DFT results

We ran PBEsol on Co5Cu2Al7 [Cmmm] and found that its net spin moment is 0.04 μ_B/atom.

We ran HSE06 on BaVF6 [R-3] and found that its net spin moment is 0.12 μ_B/atom.